Calculated properties

formula; system; theory; C-H bond length within the adsorbate [Å]
Ru(acac)3 adsorbed on Ru(0001) precovered with 5.0 CH3 per nm²; 1.59 nm² cell, acac: acetylacetonate; rev-vdW-DF2; 1.16